First-principles data

- Tm4IrHg3 in P4/mmm, element: Ir: PBEsol, harmonic DFT-PBEsol per-axis ⟨u²⟩^(1/2) of Ir at T = 298 K 0.134 Å